First-principles data

According to HSE06, Cu2Ga2Te3S in C2 has a calculated smallest direct gap of 1.42 eV.